DFT results

We ran HSE on the point defect In_Zn (next to 4 S) in rhombohedral ordered Mg₀.₅Zn₀.₅S₀.₇₅Se₀.₂₅ (space group R3m) (1-in-8 replacement) (remark: doubtful) and found that its computed largest spacing between adjacent energy levels near the Fermi level is 2.005 eV, its total magnetization of the cell is 0.500 μB and its largest on-site spin moment is 0.147 μB.
We ran r²SCAN on the (112̄0) rhombohedral ScSnO₂ surface (space group R3̄m) (4.8 Å thick film) and found that its mean nearest-neighbour (NN) spacing is 2.085 Å, its height difference between the highest and lowest nuclei in the film is 3.483 Å and its smallest interatomic separation is 1.997 Å.
We ran r²SCAN on V4C3 (space group Cmmm) and found that its DOS within ~0.4 eV of EF is 0.574 states/eV per atom.
We ran r²SCAN on monoclinic LaPt₄CuAlGa (space group P2/m) and found that its atomic volume is 17.4 A^3/atom.
We ran rVV10 on Bi2Sb2S3Te3 (space group P2/m) and found that its E_f is -0.27 eV/atom.
We ran EAM (force field) on orthorhombic Ti₆Co₅Cu (space group Immm) and found that its Voigt–Reuss–Hill shear modulus is 30.18 GPa, its VRH-averaged elastic modulus E is 83.86 GPa, its Poisson's ratio (Voigt–Reuss–Hill average) is 0.389, its longitudinal wave velocity of the polycrystalline aggregate is 5.157 km s⁻¹, its polycrystalline shear wave velocity is 2.196 km s⁻¹ and its θD from elastic constants is 304.7 K.
We ran r²SCAN on the point defect Zn_In (9-fold site) in hexagonal Ni₂AgIn (space group P6̄m2) (1-in-9 replacement) and found that its DOS within ~0.4 eV of EF is 0.919 states/eV per atom.
When a neutral O vacancy (4-fold site) in ScNiAlO4 (space group Imma) (28-atom cell) is calculated with r²SCAN (remark: not the ground state; doubtful: the result may have an error that comes from the set-up or the analysis), the mean outward relaxation of the nearest neighbours around the defect is -0.063 Å.
We ran HSE on Fe substituting for Cu in L12 AuCu3 (space group Pm-3m) (1 in 24) and found that its DOS within ~0.4 eV of EF is 0.248 states/eV per atom, its spin polarization ratio near the Fermi energy is -5.98 %, its total magnetization of the cell is 3.424 μB and its largest on-site spin moment is 3.498 μB.
When the (101) tetragonal CoCuSn₄ surface (space group P4/mmm) (14.4 Å thick film) is calculated with HSE12s, the DOS within ~0.2 eV of EF is 0.307 states/eV per atom.
When the neutral point defect v_Se in triclinic NiSe₂V₂O₁₀ (space group P1̄) (periodic cell with 30 atoms) is calculated with PBEsol+DMFT, the largest screened d-shell local moment in the paramagnetic phase is 1.022 μB and the maximum instantaneous local moment of a d shell is 1.445 μB.
We ran HSE on the (112̄0) rhombohedral CoRhF₆ surface (space group R3̄) (9.9 Å thick film) and found that its E_vac − E_VBM is 9.00 eV.
When the point defect Ag_Pd (12-fold site) in tetragonal MnPd₅Ga (space group P4/mmm) (1-in-20 replacement) is calculated with DFT-LDA (remark: doubtful: it includes the strain energy of another functional's geometry), the substitution energy is 0.12 eV.
We ran r²SCAN+D3(BJ)-ATM on the neutral point defect Te_Se (site 3 of 8) in trigonal ordered Hf₀.₈Zr₀.₂Se₁.₆Te₀.₄ (space group P3m1) (pure-element reservoirs, 45-atom supercell) and found that its formation energy E_f is 0.85 eV.
When the neutral point defect Te_Ag in monoclinic AgTl₃Te₂ (space group P2₁/c) (periodic cell with 24 atoms) is calculated with r²SCAN, the mean outward relaxation of the nearest neighbours around the defect is 0.356 Å and the largest displacement of a host atom is 0.968 Å.
When the point defect Y_Ba in laurionite-type BaHOI (1-in-8 replacement) is calculated with vdW-DF-C09 (remark: doubtful: it includes the strain energy of another functional's geometry), the substitution energy is 1.84 eV.